When MnTe (Cmc21, orthorhombic) ((100) in-plane biaxial strain of +1.2%) is calculated with HSE, the total magnetic moment per atom is 0.00 Bohr magnetons per atom.